Computed values

Fe₄Sb₃AsS₄ (P1) by PBE (remark: doubtful: it includes the strain energy of another functional's geometry) -> ΔE_mix vs. P21/c FeSbS and P21/c FeAsS 15.94 meV per atom